Compound & Symmetry & Case & Method & E_surf [J/m^2] \\
\hline
Zn₄CoHf₅(110) surface & #123 & 6.8 Å film & r2SCAN meta-GGA & 1.88 \\
SnMg₄Sb(101) surface & #123 & 7.8 Å film & r2SCAN meta-GGA & 0.41 \\